transition-state theory on ωB97M-V//r2SCAN+rVV10 gives the reaction O-H* + HfCl4 → O-HfCl3* + HCl at a full inhibitor layer of pinacolborane (bound by HBpin + H* → BC6H12O2* + H2; 3.3 per nm²), less one molecule per cell, on a-HfO₂ (6.7 OH/nm²) (surface cell area 1.19 nm², p = 10 Pa) (remark: not checked against measurements; one patch of a glass that a learned potential made; the rate leaves out the wait in a deeper state, so may be far too fast; with estimated vibrations) a Arrhenius activation energy of desorption of the gaseous product (250 °C) of 0.27 eV and a log10 of the rate constant of desorption of the gaseous product in s⁻¹ (250 °C) of 11.6.